DFT-LDA predicts that NiIn2 (Fm-3m, no. 225) (remark: doubtful) has a mean density of states in a window of roughly ±0.4 eV centred on EF of 0.385 states/eV per atom.